Computed values

| Formula | Space group | Method | VRH Poisson's ratio | Aggregate compressional wave velocity VP [km/s] | Polycrystalline transverse sound velocity [km/s] | Debye temperature (elastic) [K] |
|---|---|---|---|---|---|---|
| BaSrZnTeO6 | F-43m | LDA+U | 0.281 | 6.080 | 3.358 | 479.4 |
| elpasolite Cs2KAlF6 | - | PBEsol | 0.286 | 3.983 | 2.180 | 280.1 |
| CdRh2Zn | Fm-3m | PBEsol | 0.355 | 4.830 | 2.289 | 313.6 |
| antiperovskite Cr3GaN | - | PBEsol | 0.296 | 7.597 | 4.087 | 615.0 |
| TiTaMo2 | Pmmm | PBEsol | 0.372 | 5.177 | 2.339 | 312.4 |
| Nb2CrRu | Fm-3m | PBEsol | 0.330 | 6.271 | 3.157 | 428.3 |
| Nb3Co | Pm-3n | PBEsol | 0.314 | 6.050 | 3.149 | 418.0 |
| Ag2CuIn | Pmmm | PBEsol | 0.381 | 3.892 | 1.705 | 225.4 |